Calculated properties

| compound | space group | case | functional | net magnetic moment of the simulation cell (spin only) [μ_B] | maximum site-projected spin moment [μ_B] |
|---|---|---|---|---|---|
| SrIn2O4 | Fd-3m | N_O, 1 in 16 | AM05 | 0.999 | 0.523 |